First-principles data

rhombohedral MgMnC₂O₆ (R-3), -1.5% biaxial strain in the (10-10) plane | r2SCAN meta-GGA (remark: without LO-TO splitting) | highest optical phonon frequency at Γ: 1454 cm⁻¹
tetragonal intermetallic CaMg₂Ga₂ (I4/mmm) | HSE06 hybrid DFT | V/N: 23.0 A^3/atom
monoclinic cesium potassium sodium hydride (CsK₂Na₂H₅) (C2/m) | r2SCAN meta-GGA | mean electronic dielectric constant ε∞: 2.739 | directionally averaged long-wavelength refractive index: 1.655
cubic intermetallic ZrNbMoIr (F-43m) | DFT-LDA | density of states within about 0.2 eV of the Fermi energy: 0.461 states/eV per atom | average band velocity magnitude at EF: 3.664 10⁵ m/s
monoclinic intermetallic Rh₂Co₃Ni (C2/m) | r2SCAN meta-GGA | unit cell dimension a: 8.434 angstrom | lattice constant b: 2.604 angstrom | c lattice constant: 7.215 angstrom | crystal density: 10.17 g/cm³ | mean nearest-neighbour (NN) spacing: 2.522 angstrom | β angle of the conventional unit cell: 114.5 degrees
Mg3N2 (R-3c), +0.5% uniaxial strain along [0001] | DFT (PBEsol) | V/N: 12.0 A^3/atom
rhombohedral BiAsSe₃ (R3m) | vdW-DF3-opt1 (remark: doubtful: it includes the strain energy of another functional's geometry) | heat of formation: -0.22 eV atom⁻¹
orthorhombic titanium molybdenum tantalum silicide (TiMo₂TaSi₄) (Pmm2) | PET-OMat-S (machine-learned potential) (remark: without LO-TO splitting) | highest optical phonon frequency at Γ: 420 cm⁻¹
trigonal ZrV₂S₃Se₃ (P3m1) | rVV10 | density of states within about 0.2 eV of the Fermi energy: 0.519 states/eV per atom | spin polarization near EF: 73.95 % | largest local magnetic moment (spin contribution): 1.173 Bohr magnetons
orthorhombic NaGeNO (Pmmn) | DFT-LDA | electron band mass: 0.24 m_e
Ta2VCN2 (Pm) | PET-OMAD-S (machine-learned potential) | frequency of the lowest Γ-point optical mode (negative values denote imaginary frequencies): 140.9 cm⁻¹
B2 SrO | r2SCAN meta-GGA | crystal density: 5.759 g/cm³ | mean nearest-neighbour (NN) spacing: 2.687 angstrom | unit cell dimension a: 3.103 angstrom | shortest distance between strontium and a neighbouring atom: 2.687 angstrom; vs expt.: SrO (cubic, Fm-3m): density = 5.1 g/cm³ (298 K)